| crystal | symmetry | system | method | result | observed |
|---|---|---|---|---|---|
| rutile germania | - | - | SevenNet-l3i5+D3(BJ) (machine-learned potential) | lowest zone-center optical phonon frequency (negative if imaginary) 146.4 cm-1 | - |
| cuprite copper(I) oxide | - | +1.5% uniaxial deformation along [110] | PBEsol | lowest zone-center optical phonon frequency (negative if imaginary) 66.70 cm-1 | - |
| AlGaTe2 | Pnma | - | r2SCAN | lowest zone-center optical phonon frequency (negative if imaginary) 23.44 cm-1; average lattice thermal conductivity at 300 K 1.280 W/m·K; mean phonon thermal conductivity κph at 300 K, excluding phonon-isotope scattering 1.287 W/m·K | - |
| KRbSrZn2Se4 | Cm | - | SevenNet-l3i5+D3(BJ) (machine-learned potential) | lowest zone-center optical phonon frequency (negative if imaginary) 51.74 cm-1 | - |
| wurtzite aluminum nitride | P63mc | -0.75% isotropic strain within the (11-20) plane | PBEsol | lowest zone-center optical phonon frequency (negative if imaginary) 235.1 cm-1; average lattice thermal conductivity at 300 K 326.0 W/m·K; κL perpendicular to c at 300 K 335.5 W/m·K; lattice thermal conductivity parallel to c (300 K) 307.0 W/m·K; mean phonon thermal conductivity κph at 300 K, excluding phonon-isotope scattering 326.4 W/m·K | unstrained AlN (P63mc): thermal conductivity = 180 W/(m K) (ceramic, sintered), thermal conductivity = 260 W/(m K) (ceramic, >99.8% purity) |
| Cd2Ge2BiAs3 | C2 | - | PET-MAD-S 1.6 (machine-learned potential) | lowest zone-center optical phonon frequency (negative if imaginary) 38.47 cm-1 | - |
| MoZr2Se3Te3 | P3m1 | - | r2SCAN+rVV10 | lowest zone-center optical phonon frequency (negative if imaginary) 22.27 cm-1 | - |
| Pb2ZnPdLa | I-4m2 | - | r2SCAN | lowest zone-center optical phonon frequency (negative if imaginary) -56.07 cm-1 | - |
| NbCsNa2O4 | I-42m | - | r2SCAN | lowest zone-center optical phonon frequency (negative if imaginary) 91.46 cm-1; average ε∞ 2.832; direction-averaged n(0) 1.683; signed birefringence (nε − nω) 0.016 | - |
| K2RuClBr5 | I4mm | - | PBEsol | lowest zone-center optical phonon frequency (negative if imaginary) -25.45 cm-1 | - |
| In4AlSb3P2 | Cm | +1% biaxial strain in the (001) plane | r2SCAN | lowest zone-center optical phonon frequency (negative if imaginary) 41.69 cm-1 | - |
| FeNb2 | P-3m1 | pressurized to 2.5 GPa | HSE06 | lowest zone-center optical phonon frequency (negative if imaginary) 190.0 cm-1 | - |
| methane | I-43m | - | PET-OMat-S+D3(BJ) (machine-learned potential) | lowest zone-center optical phonon frequency (negative if imaginary) 177.9 cm-1 | - |
| SO3 | P21/c | - | rVV10 | lowest zone-center optical phonon frequency (negative if imaginary) 47.24 cm-1 | - |
| AlIn4P4As | Imm2 | -1.5% isotropic strain within the (010) plane | r2SCAN | lowest zone-center optical phonon frequency (negative if imaginary) 52.47 cm-1 | - |
| L21 AlCu2Hf | - | - | PET-OMat-S (machine-learned potential) | lowest zone-center optical phonon frequency (negative if imaginary) 137.2 cm-1 | - |